First-principles data

According to HISS+SOC, the orthorhombic titanium monotelluride (100) surface (Pnma, no. 62) (10.1 Å thick) has a valence band maximum below the vacuum level of 4.98 eV.
At the DFT-HSE06 level, the monoclinic magnesium sesquicarbide (010) surface (C2/m, no. 12) (14.0 Å thick) shows a theoretical direct gap E_g,dir of 2.633 eV.
According to DFT-r2SCAN, the monoclinic YMoN₃ (010) surface (P2₁/m, no. 11) (3.6 Å thick) has a theoretical E_gap of 1.75 eV.
At the r²SCAN+rVV10 level, the tetragonal LaCo₄B₄ (001) surface (P4₂/n, no. 86) (7.5 Å thick) shows a γ_surf of 2.72 J/m².
According to DFT-r2SCAN, a neutral rhodium vacancy in tetragonal SrRhSn (P4/nmm, no. 129) (periodic cell with 24 atoms) has an average displacement of first-nearest-neighbor atoms away from the defect site of -0.158 angstrom and a maximum atomic displacement in the host lattice of 0.193 angstrom.
According to DFT-HSE06, orthorhombic germanium oxide (Pnma, no. 62) has a ΔH_f of -1.67 eV atom⁻¹. In the lab, GeO2 (phase not stated) shows a formation enthalpy of -138.7 kcal/mol (crystalline).
According to vdW-DF2, orthorhombic Sr₂Au (Pnnm, no. 58) has a DOS within ~0.4 eV of E_F of 0.534 states/eV per atom.
At the DFT-PBEsol level, monoclinic Sr₂Mg₂ZnCu₃Si₄ (Cm, no. 8) shows a DOS within ~0.4 eV of E_F of 0.375 states/eV per atom and an enthalpy of mixing ΔH_mix from the P3̄m1 end members SrMgZn₂Si₂ and SrMgCu₂Si₂ of 2.208 meV per atom.